formula, symmetry, functional, result
Ag6(PF6)F6, R-3, r2SCAN, EFG V_zz (Ag) -6.57 ×10²¹ V/m²; Ag-site field-gradient asymmetry parameter 0.57; EFG V_zz (P) 0.02 ×10²¹ V/m²
Nb2RhIr5, Pbam, r2SCAN, bare intraband plasma frequency ħω_p 5.08 eV; smallest eigenvalue of the unscreened plasma frequency tensor 4.66 eV; energy of the lowest plasmon mode 13.44 eV; solar absorptance of an opaque sample 38 %; daylight transmittance of a 10 nm film 8 %; width of the photon-energy range with hyperbolic dispersion 0.00 eV
SrMg2In6, Immm, r2SCAN, Sr 4d partial density of states at the Fermi level per eV per Sr atom 0.30; In 5s partial density of states at the Fermi level per eV per In atom 0.043; In 5p partial density of states at the Fermi level per eV per In atom 0.35
Ca2Pd3Ga4Si, P-4m2, r2SCAN, EFG V_zz (Ca) 1.65 ×10²¹ V/m²; Ca-site field-gradient asymmetry parameter 0.30; magnitude of the Ca quadrupole coupling constant 1.63 MHz; highest NQR transition frequency for Ca 0.347 MHz; EFG V_zz (Si) -2.56 ×10²¹ V/m²; Si-site field-gradient asymmetry parameter 0.00
MnAu3Zn5, P6_3/mcm, r2SCAN, Mn 3d orbital occupancy per atom 5.6; normalized first moment of the occupied Mn 3d projected density of states about E_F -3.35 eV; Au 5d orbital occupancy per atom 9.8; normalized first moment of the occupied Au 5d projected density of states about E_F -5.34 eV; Zn 3d orbital occupancy per atom 10; normalized first moment of the occupied Zn 3d projected density of states about E_F -7.88 eV
Pd5Ag2Au4, P-1, r2SCAN, product of resistivity and electron mean free path along the least favourable axis 16.8 ×10⁻¹⁶ Ω m²
Cu14AgGa, Amm2, r2SCAN, density of states at the Fermi energy 0.29 per eV per atom
BaZnS2, Pnma, r2SCAN+rVV10, energy above hull (E_hull) 27 meV/atom; crystal binding energy relative to isolated atoms 4.22 eV per atom; ρ_calc 4.53 g cm⁻³
Y3RhAg, C2/m, r2SCAN, width of the photon-energy range with hyperbolic dispersion 0.00 eV; average interband dielectric loss factor ε″ over the 800–2500 nm band 38
K2YbCdAs2, P-4m2, r2SCAN with spin–orbit coupling, magnitude of the valence-band spin splitting 32 meV; spin splitting of the conduction band 0.00 meV; conduction-band spin-splitting coefficient α 0.05 eV Å
C28H28Br2N4O10Zn, P-1, r2SCAN+rVV10, closest H–O contact distance 0.98 Å; closest N–H contact distance 1.01 Å; closest H–C contact distance 1.08 Å; closest C–O contact distance 1.24 Å; closest N–C contact distance 1.33 Å; C–C nearest-neighbor distance 1.38 Å
Hf8Co3Cu, C222, r2SCAN, mean atoms-in-molecules (AIM) basin volume for Hf 17.7 Å^3; mean atoms-in-molecules (AIM) basin volume for Co 19.0 Å^3; mean atoms-in-molecules (AIM) basin volume for Cu 18.6 Å^3